Simulation summary

DFT (PBE) predicts that ZnMg₂O₃ [#12] has a me* of 0.29 m₀.

DFT (PBEsol) predicts that CdMgTe₂ [#115] ([001] axis strained uniaxially by +2.4%) has a volume per atom of 34.0 Å³ per atom.